| Crystal | Case | Method | Remark | Spin polarisation of the electronic states near the Fermi level [%] |
|---|---|---|---|---|
| DyAl3 | (111) film, about 7 Å thick, with Li for the outermost Dy | r2SCAN meta-GGA | doubtful | -58.01 |